Calculations on InYAl$_{2}$N$_{4}$ (P$\bar{4}$2m) (ε$_{biax}$ = +1.5% in the (110) plane) with PBEsol yield a mean electron mass of 0.20 m_e.